Be₂O₅Sb₂ (C2/c) by r²SCAN → net magnetic moment μ 0.00 Bohr magnetons per atom
AsCuTe (P2₁/m) by r²SCAN → bandwidth of hyperbolic dispersion 1.32 eV, CIELAB chroma C*ab 5, L* value 63, color coordinate a* 0.00, b* color value (+ yellow, − blue) -5, smallest principal value of ħω_p 0.38 eV
InRbS₆Si₂ (I4/mcm), gap: HSE06, wavelength: 589, thickness: 500 by r²SCAN+rVV10 → calculated EP at the smallest direct gap 0.00 eV
Na3Ga3S4 (C2/m) by DD-RSH-CAM with spin-orbit coupling → calculated bandgap difference (lowest direct − fundamental, DD-RSH-CAM) 0.04 eV
K4HfO4 (C2/c) by r²SCAN → volume per atom 19.6 Å^3/atom
Au₄NaZn₂ (I4/mmm) by PBE → net magnetic moment μ 0.00 Bohr magnetons per atom
Hg₄Pd₂PrTl₃ (Amm2) by r²SCAN+rVV10 (remark: 4f moments left out) → net magnetic moment μ 0.00 Bohr magnetons per atom
AsI₆P (P3) by r²SCAN+rVV10 → calculated band gap Eg 2.13 eV
LiLu₃S₇Si (P6₃) by r²SCAN+rVV10 → bulk modulus 74 GPa
CdNa₂Sn (P6₃/mmc) by r²SCAN with spin-orbit coupling → Eg (r2SCAN+SOC) 0.00 eV, topologically nontrivial band gap (r2SCAN) 0.00 eV
Ga2BAs3O12 (C2) by HSE06 → calculated Eg^dir 5.99 eV, density 3.56 g/cm3, energy relative to competing phases 12 meV/atom
In₂Sn₃Te₄ (P3̄m1) by r²SCAN → net magnetic moment μ 0.00 Bohr magnetons per atom